Simulation summary

NaCaGa3P4 in Pmm2 by r²SCAN -> formation energy from the elements -0.61 eV atom⁻¹
Hf2MoO6 in Pbcn by r²SCAN+U -> formation energy from the elements -3.23 eV atom⁻¹